Computed values

## Mg4Zn4TeSe7 in Pm
HSE06 hybrid DFT results
cell volume per atom: 25 Å³/atom

## TlMnSbI6 in P312, (11-20) surface, 3.8 Å film
r2SCAN meta-GGA results
valence band maximum below the vacuum level: 6.2 eV

## trigonal Ti6CN in P-31c, No. 163, neutral Ti vacancy defect, 48-atom supercell, referenced to the pure elements
r2SCAN meta-GGA results
formation energy E_f: 3.9 eV

## tetragonal Tl5Te3 in I4/mcm, No. 140, neutral Tl-on-Te antisite defect (8-fold site), in the thallium-rich limit, using a cell of 32 atoms
PET-OMat-S (machine-learned potential) results
formation energy E_f: -0.1 eV

## rhombohedral Al3In4As4Sb3 in R3m, No. 160, neutral As vacancy defect (site 1 of 4), 42-atom supercell, referenced to the pure elements
DFT-LDA results
remark: doubtful: it includes the strain energy of another functional's geometry
formation energy E_f: 2.2 eV

## CdHg3S2Te2 in R3m
r2SCAN meta-GGA results
cell volume per atom: 31 Å³/atom

## Li2SrAsH in Cmcm, neutral Sr vacancy, 40-atom cell, from the pure elements
PBEsol+D3(BJ) results
remark: doubtful: it includes the strain energy of another functional's geometry
formation energy E_f: 4.1 eV

## MgAsTe2Br in C2/m
HSE06 hybrid DFT results
mean As–neighbor distance (5 nearest neighbors): 2.898 angstrom

## orthorhombic PtNa2Se2 in Cmc21, No. 36
DFT (PBEsol) results
E_form: -0.8 eV/atom

## tetragonal AlLuHF5 in I4mm, No. 107
r2SCAN meta-GGA results
hole effective mass (harmonic mean over directions): 6.376 m0

## InCoTiS3 in P21/m
DFT (PBEsol) results
unit-cell parameter a: 8.134 angstrom
cell parameter along the b axis: 3.416 angstrom
unit cell dimension c: 8.662 angstrom

## tetragonal FeMoV2 in P4/mmm, No. 123
BEEF-vdW results
remark: doubtful: the average over energy may be far from the value at the Fermi level itself, and can even change the other way
mean density of states in a window of roughly ±0.4 eV centred on E_F: 0.913 states/eV per atom

## TiRhPtPd in P-1
DFT (PBEsol) results
Θ_D (elastic): 417.4 K

## Sc2Zr2N3 in C2/m, (001) surface, 10.9 Å film
r2SCAN+SOC results
mean density of states in a window of roughly ±0.2 eV centred on E_F: 0.528 states/eV per atom

## FeRh3Al2 in P4/mmm, Ni substituting for Fe, 1 in 4
SOGGA results
mean density of states in a window of roughly ±0.4 eV centred on E_F: 0.527 states/eV per atom
spin polarization near the Fermi level: -47.12 %
net magnetic moment of the simulation cell (spin only): 13.97 μB
largest single-site spin moment (m_max): 3.200 μB

## Mg3S2Se in Immm, (100) surface, 7.4 Å film
HSE06 hybrid DFT results
computed E_g^dir: 2.604 eV

## (010)-oriented monoclinic CrLaOSe2 surface in C2/m, No. 12, thickness t = 3.9 Å
r2SCAN meta-GGA results
remark: doubtful
largest single-site spin moment (m_max): 2.847 μB

## (10-10)-oriented rhombohedral InSbTe2 surface in R-3m, No. 166, thickness t = 3.8 Å
SCAN+rVV10 results
workfunction: 4.9 eV

## orthorhombic CdPb2S3 in Cmcm, No. 63
PET-OMAD-S (machine-learned potential) results
lowest optical phonon frequency at Γ (imaginary shown as negative): -49.20 cm^-1

## Ga7AlN6P2 in P3m1, S substituting for P (next to 1 Al and 3 Ga), 1 in 8
HSEsol results
mean density of states in a window of roughly ±0.4 eV centred on E_F: 0.053 states/eV per atom

## monoclinic In2S5 in Cc, No. 9, neutral native S interstitial, in the indium-rich limit, using a cell of 28 atoms
r2SCAN+D3(BJ) results
remark: doubtful: it includes the strain energy of another functional's geometry
formation energy E_f: 2.0 eV

## ZnSnSb2 in I-42d, V substituting for Sn, 25% V
Hartree-Fock results
remark: doubtful: the moment doesn't fit the electron count, so bands are partly filled on this k-mesh
net magnetic moment of the simulation cell (spin only): 1.5 μB
largest single-site spin moment (m_max): 2.149 μB

## Sc9Ga3O2 in P-3m1, neutral Sc vacancy (14-fold site), 28-atom cell, from the pure elements
r2SCAN+SOC results
remark: doubtful: it includes the strain energy of another functional's geometry
formation energy E_f: 1.0 eV

## (100)-oriented tetragonal Ga2Sc4O surface in I4/mmm, No. 139, thickness t = 4.2 Å
DFT-LDA results
mean density of states in a window of roughly ±0.2 eV centred on E_F: 0.812 states/eV per atom

## CrPS4 in C2/m
r2SCAN+rVV10 results
magnetic moment: 0.5 μB/atom

## orthorhombic Cd2MgO3 in Cmc21, No. 36, Ag substituting for Cd, on 1 of 12 sublattice sites
HLE16 results
net magnetic moment of the simulation cell (spin only): 1 μB
largest single-site spin moment (m_max): 0.274 μB

## (10-10)-oriented rhombohedral SnZn3Ca4 surface in R-3m, No. 166, thickness t = 7.5 Å
PET-MAD-S 1.6 (machine-learned potential) results
surface energy γ: 0.8 J m⁻²

## AlB2-type YB2 in P6/mmm, Pb substituting for Y, 1 in 8
r2SCAN+SOC results
mean density of states in a window of roughly ±0.4 eV centred on E_F: 0.300 states/eV per atom

## (100)-oriented orthorhombic HgGeSe surface in Pmn21, No. 31, thickness t = 7.8 Å
HISS results
computed E_g^dir: 0.971 eV

## Cs2TiF6 in Fm-3m, (110) surface, 6.4 Å film
r2SCAN meta-GGA results
computed E_g^dir: 5.657 eV

## trigonal PdPtTe3Se in P3m1, No. 156, 2D sheet, N = 2 layers
r2SCAN+D3(BJ) results
⟨d_NN⟩: 2.652 angstrom
thickness between the outermost atoms: 18.09 angstrom
average layer-to-layer distance: 10.18 angstrom

## WCr4Al in F-43m, Sb substituting for Cr, 1 in 16
r2SCAN meta-GGA results
mean density of states in a window of roughly ±0.4 eV centred on E_F: 0.589 states/eV per atom